Simulation summary

| Compound | Space group | Theory | Bulk modulus [GPa] |
|---|---|---|---|
| CaZrIr | No. 129 | r2SCAN meta-GGA | 74 |
| Cu2P7 | No. 12 | r2SCAN meta-GGA | 78 |
| DyCo4B4 | No. 137 | r2SCAN meta-GGA | 237 |
| Ti2FeRh | No. 123 | r2SCAN meta-GGA | 174 |
| YCr(PO4)2 | No. 164 | r2SCAN+U | 132 |
| YIr2P2 | No. 129 | r2SCAN meta-GGA | 202 |
| D03 LaMg3 | - | r2SCAN meta-GGA | 38 |
| BaPdMoO6 | P312 | r2SCAN meta-GGA | 95 |
| IrF3 | No. 227 | r2SCAN meta-GGA | 39 |
| Na8Si7O18 | R-3m | r2SCAN meta-GGA | 131 |
| Rh2PdIn4 | No. 139 | r2SCAN meta-GGA | 132 |
| ScHfP2 | R-3m | r2SCAN meta-GGA | 125 |
| Ca2PtAl | No. 160 | r2SCAN+rVV10 | 32 |
| Mg8RhGe2 | No. 12 | r2SCAN meta-GGA | 57 |
| Fe3Co4Rh | No. 123 | r2SCAN meta-GGA | 202 |
| CrRhPd2 | P4/mmm | r2SCAN meta-GGA | 189 |